Simulation summary

| compound | symmetry | system | theory | remark | formation energy from the elements [eV per atom] |
|---|---|---|---|---|---|
| Cr-Ni compound Cr3Ni | Pm-3n | - | LDA | doubtful: it includes the strain energy of another functional's geometry | 0.04 |
| pyrochlore Lu2V2O7 | Fd-3m | spins ferromagnetic | WC | doubtful: it includes the strain energy of another functional's geometry | -2.93 |
| neptunium monophosphide | Pm-3m | - | PET-OMat-S (machine-learned potential) | - | -0.72 |
| AuAgS4 | P2/c | - | r²SCAN | - | -0.09 |
| GaAlNSb | Pmn21 | - | r²SCAN+D3(BJ) | - | -0.22 |
| Ge4Sn4S2Te5Se | P2/m | - | r²SCAN | - | -0.14 |
| W-Co-Pt-Cu compound W2CoPt4Cu | P4/mmm | - | r²SCAN | - | 0.04 |
| Cu-Ga compound Cu6Ga | R-3m | - | MACE-MPA-0 (machine-learned potential) | - | -0.03 |
| Cu-Ag compound CuAg4 | Immm | - | r²SCAN+rVV10 | - | 0.07 |
| ordered ZnS0.5Se0.5 | I4_1/amd | - | PBEsol | - | -0.46 |
| barium iron tin oxide Ba3Fe2SnO9 | P-3m1 | - | r²SCAN | - | -2.26 |
| Mg-Rh-Hg-Ag compound Mg4RhHg2Ag | R-3m | - | SevenNet-0 (machine-learned potential) | - | -0.28 |